At the HSE06 level, Ga2AlBP3Sb in P3m1 shows a theoretical energy band gap of 0.00 eV.
According to HSE06, K2PdHg2Cl8 in C2/m has a theoretical energy band gap of 3.46 eV.
At the rVV10 level, C4H4TlI3N2 in P-1 (-0.75% uniaxial strain along [010]) shows a theoretical energy band gap of 1.39 eV.
At the HSE06 level, Co2Pt in Cmcm ([100] axis strained uniaxially by -3.6%) shows a theoretical energy band gap of 0.00 eV.
According to HSE06, AgInTeSe in Cc (ordering with P1 symmetry, 67% of pairs unlike) has a theoretical energy band gap of 0.96 eV.
According to HSE06, BaFe4O7 in P63/m (uniaxially strained by +2.25% along [1-100], zero transverse strain) (remark: not the ground state) has a theoretical energy band gap of 2.52 eV.
At the HSE06 level, Cu2CdSnS2Se2 in P1 shows a theoretical energy band gap of 0.91 eV.
At the vdW-DF level, PbSnSeTe in P63mc shows a theoretical energy band gap of 0.53 eV.
At the HSE06+D3 level, C2Cl2FNS in P212121 (+1.2% biaxial strain in the (001) plane) shows a theoretical energy band gap of 5.24 eV.
According to HSE06, ordered MoTe1.25S0.75 in Cm (applied [001]–[010] shear of +3%) has a theoretical energy band gap of 1.07 eV.
According to PBEsol, δ-Al3Ni2 (applied [1-100]–[11-20] shear of +4.5%) has a theoretical energy band gap of 0.00 eV.
According to HSE06+D3, carbon disulphide in P42/mnm ((001) in-plane biaxial strain of +2.25%, no out-of-plane cell relaxation) has a theoretical energy band gap of 4.17 eV.